DFT results

We ran HSE06 on N vacancy close to the GaN(0001)/Al2SiO5 interface (0.8 Å deep in GaN from interface 2, the N-polar (000-1) face of GaN in contact with Al2SiO5, coordinated by 3 Ga and 1 Si) (remark: one site in one model; a metastable level; includes a wider rearrangement of the stack; this method missed its lab check) and found that its vertical charge transition level above the GaN VBM (charge +3 → +2) is 1.94 eV, its lattice relaxation energy following the vertical +3 → +2 transition is 1.14 eV, its vertical charge transition level above the GaN VBM (charge +2 → +3) is -0.23 eV, its lattice relaxation energy following the vertical +2 → +3 transition is 1.03 eV and its ΔQ (+3/+2) is 4.1 amu^½ Å.
We ran HSE06 on a vacant N site close to the coherent, pseudomorphic Al0.5Ga0.5N/GaN(0001) interface (depth 1.5 Å in Al0.5Ga0.5N from interface 2, GaN N-face (000-1) contacting Al0.5Ga0.5N, bonded to 2 Al and 2 Ga) (remark: one site in one model; a metastable level; this method missed its lab check) and found that its vertical charge transition level above the GaN VBM (charge +2 → +1) is 1.45 eV, its lattice relaxation energy following the vertical +2 → +1 transition is 1.06 eV, its vertical charge transition level above the GaN VBM (charge +1 → +2) is -0.44 eV, its lattice relaxation energy following the vertical +1 → +2 transition is 0.82 eV and its ΔQ (+2/+1) is 3.7 amu^½ Å.